DFT results

C4H6HgN8 (space group I41/a) | r2SCAN+rVV10 | CBM effective mass 0.82 m₀
La5MgAl4 (space group P4/mmm) | r2SCAN | reflectivity at 450 nm 67 % | reflectivity at 550 nm 58 % | reflectivity at 633 nm 59 % | reflectivity at 650 nm 60 %
C19H14N2O4 (space group P-1) | r2SCAN+rVV10 | CBM effective mass 2.20 m₀
HfNbIr₂ (space group P4/mmm, no. 123) | r2SCAN | Hf 5d partial density of states at the Fermi level per eV per Hf atom 0.82 | Nb 4d partial density of states at the Fermi level per eV per Nb atom 1.01 | Ir 5d partial density of states at the Fermi level per eV per Ir atom 0.38
La₂Rh₃Au₄ (space group Fmmm, no. 69) | r2SCAN | main component V_zz of the EFG tensor at La 10.4 ×10²¹ V/m² | (V_xx − V_yy)/V_zz at the La site 0.11 | absolute value of the nuclear quadrupole coupling constant of lanthanum 51.9 MHz | max. NQR freq. (La) 11.1 MHz
C14H12O8S (space group P-1) | r2SCAN+rVV10 | hole mass along an axis tilted 18° from [1−10] 2.9 m₀ | hole mass along an axis tilted 9° from [110] 7.5 m₀
Tl₂LaCeS₄ (space group P2/m, no. 10) | r2SCAN+rVV10 | number of 6s electrons per thallium atom in filled states 1.9 | centroid of the occupied Tl 6s PDOS (E_VBM = 0) -5.26 eV | number of 6p electrons per thallium atom in filled states 0.9 | number of 5d electrons per lanthanum atom in filled states 1.7 | number of 4f electrons per lanthanum atom in filled states 0.2 | centroid of the occupied La 4f PDOS (E_VBM = 0) -2.57 eV
HfNi₂Al₅ (space group I4/mmm, no. 139) | r2SCAN | single-crystal elastic constant C11 257 GPa | single-crystal elastic constant C12 61.2 GPa | single-crystal elastic constant C13 85.7 GPa | single-crystal elastic constant C33 235 GPa | single-crystal elastic constant C44 107 GPa | single-crystal elastic constant C66 91.5 GPa
La₈Ir₅Pt (space group I-4, no. 82) | r2SCAN | density of electronic states at ε_F 0.50 per eV per atom
Ti₂FeNiSb₂ (space group R3m, no. 160) | r2SCAN shifted to the HSE06 gap | n_⊥c (λ = 589 nm) 6.68 | index of refraction for c-polarized light (589 nm) 6.75
MgMnAu₂O₆ (space group C2/c, no. 15) | r2SCAN+U | single-crystal elastic constant C44 53.0 GPa | single-crystal elastic constant C55 113 GPa | single-crystal elastic constant C66 47.6 GPa | single-crystal elastic constant C15 -17.9 GPa | single-crystal elastic constant C25 -25.4 GPa | single-crystal elastic constant C35 -0.6 GPa
Ba3TeSe2 (space group P-3m1) | r2SCAN+rVV10 | main component V_zz of the EFG tensor at Te 3.15 ×10²¹ V/m² | (V_xx − V_yy)/V_zz at the Te site 0.00 | main component V_zz of the EFG tensor at Se -0.80 ×10²¹ V/m² | (V_xx − V_yy)/V_zz at the Se site 0.00
Sc3Nb3Ru10B4 (space group Amm2) | r2SCAN | d_NN(Ru–B) 2.19 angstrom | d_NN(Nb–Ru) 2.62 angstrom | d_NN(Sc–B) 2.70 angstrom
Gd₃NbO₇ (space group P-1, no. 2) | r2SCAN shifted to the HSE06 gap | long-wavelength limit of the optical refractive index n_∞ 2.09 | optical dielectric constant 4.37 | n(589 nm) 2.14 | long-wavelength birefringence 0.050 | birefringence at 589 nm 0.055 | Abbe number 32
LaMoN₃ (space group P2₁/m, no. 11) | r2SCAN | b-axis electron effective mass 0.83 m₀ | m_e* (19° from a*) 0.98 m₀ | conduction-band effective mass at 19° from the c axis 3.8 m₀
strontium nickel niobate (Sr₃NiNb₂O₉) (space group P-3m1, no. 164) | r2SCAN+U | in-plane electron effective mass m*_ab 1.0 m₀ | conduction-band effective mass along c 2.0 m₀
C₈H₁₂FeK₂N₁₂ (space group R-3, no. 148) | HSE06 | calculated electronic band gap 5.7 eV
FeCoGe₄ (space group I4/mcm, no. 140) | r2SCAN | unscreened free-electron (Drude) plasma energy 1.97 eV | lowest plasmon energy ħω_pl 18.76 eV | solar energy absorption of an opaque layer 41 % | daylight transmittance of a 10 nm film 15 % | width of the hyperbolic region 0.00 eV | average interband ε₂ between 800 and 2500 nm 43
LaCoNi₂ (space group R3m, no. 160) | r2SCAN | Re ε_r at 633 nm wavelength -1.1 | absorptive part ε_2 of the complex permittivity for 633 nm light 19
TlSb(CO₃)₂ (space group C2/c, no. 15) | HSE06 | calculated smallest valence-to-conduction band separation at the same k-point 4.48 eV | calculated electronic band gap E_g with SOC included 4.22 eV | calculated minimum direct band gap with spin-orbit coupling 4.29 eV
Ni₅Rh₂Zn (space group Fmmm, no. 69) | r2SCAN | mean net atomic charge of Ni from Bader analysis 0.04 e | mean net atomic charge of Rh from Bader analysis -0.28 e | mean net atomic charge of Zn from Bader analysis 0.35 e
Ca₂Au₉Sn (space group R-3m, no. 166) | r2SCAN | CIELAB lightness L* 81 | a* coordinate in CIELAB color space 5 | CIELAB b* 4 | CIELAB chroma 6
Ag₅Zn₆Al (space group Immm, no. 71) | r2SCAN | Re ε_r at 633 nm wavelength -21 | absorptive part ε_2 of the complex permittivity for 633 nm light 20
HT-TbTiGe | r2SCAN | total moment (4f moments not included) 1.89 μB per formula unit | non-4f contribution to the magnetisation 0.35 T | percentage spin polarisation at E_F without 4f moments 34
Zr₅CN₄ (space group I4/m, no. 87) | r2SCAN | d_NN(Zr–C) 2.28 angstrom | d_NN(Zr–N) 2.29 angstrom
BaGdAuS₃ (space group Cmcm, no. 63) | r2SCAN | main component V_zz of the EFG tensor at Ba -2.24 ×10²¹ V/m² | (V_xx − V_yy)/V_zz at the Ba site 0.20 | absolute value of the nuclear quadrupole coupling constant of barium 12.8 MHz | max. NQR freq. (Ba) 6.43 MHz | main component V_zz of the EFG tensor at Gd 6.06 ×10²¹ V/m² | (V_xx − V_yy)/V_zz at the Gd site 0.13
Sc₅ZnIn₃ (space group P6₃/mcm, no. 193) | r2SCAN (remark: metallic, and in good metals electrons carry most of the heat) | ratio of bulk modulus to shear modulus 1.48 | longitudinal wave speed c_L 5.11 km s⁻¹ | transverse acoustic velocity 3.05 km s⁻¹ | Debye sound velocity v_D 3.37 km s⁻¹ | T_D 357 K | amorphous limit of the lattice thermal conductivity 0.79 W/(m·K)
Ti₄AlGe₆Si (space group I-4m2, no. 119) | r2SCAN | unscreened free-electron (Drude) plasma energy 2.29 eV | lowest principal unscreened plasma frequency 1.35 eV | lowest plasmon energy ħω_pl 18.27 eV | solar energy absorption of an opaque layer 45 % | daylight transmittance of a 10 nm film 17 % | width of the hyperbolic region 0.00 eV
TiSnBi (space group Fddd, no. 70) | r2SCAN | imaginary part of the interband dielectric function at 3 eV 22 | imaginary part of the interband dielectric function at 5 eV 9.9
Y₄In₅ (space group P6₃/mcm, no. 193) | r2SCAN | product of resistivity and electron mean free path along the least favourable axis 33.1 ×10⁻¹⁶ Ω m²
SrMgSi (space group P6₃/mmc, no. 194) | r2SCAN | main component V_zz of the EFG tensor at Sr -0.60 ×10²¹ V/m² | (V_xx − V_yy)/V_zz at the Sr site 0.00 | absolute value of the nuclear quadrupole coupling constant of strontium 4.41 MHz | max. NQR freq. (Sr) 0.735 MHz | main component V_zz of the EFG tensor at Mg 3.73 ×10²¹ V/m² | (V_xx − V_yy)/V_zz at the Mg site 0.00
Y2SnBi (space group Cmcm) | r2SCAN+rVV10 | unscreened free-electron (Drude) plasma energy 2.54 eV | lowest principal unscreened plasma frequency 1.90 eV | lowest plasmon energy ħω_pl 14.25 eV | solar energy absorption of an opaque layer 55 % | daylight transmittance of a 10 nm film 29 % | width of the hyperbolic region 0.00 eV